Simulation summary

At the r²SCAN+rVV10 level, the etch step (*Si)(*SiH)2SiH + H2O(g) + H2O(g) → (*SiH)2SiH(OH) + *SiH + H2O(g) (H2O breaking the Si-Si back bond, with a second H2O as the proton's relay) on H-Si(110) surface with each top Si atom singly terminated (periodic slab with a lateral area of 1.25 nm²) shows a length of the new Si-O bond in the product of 1.67 Å and a length of the new Si-H bond in the product of 1.49 Å.
According to r²SCAN+rVV10, the reaction O-SiHCl(OH)* + H2O → O-SiH(OH)2* + HCl (co-reactant's ligand exchange; following O-H* + SiHCl3 → O-SiHCl2* + HCl and then O-SiHCl2* + H2O → O-SiHCl(OH)* + HCl; the grafted Si is bonded to one O of the surface) on SiO2(101) (α-cristobalite, 4.9 single silanols/nm²) (periodic cell with a 1.63 nm² cross section) has a length of the new Si-O bond in the product of 1.61 Å.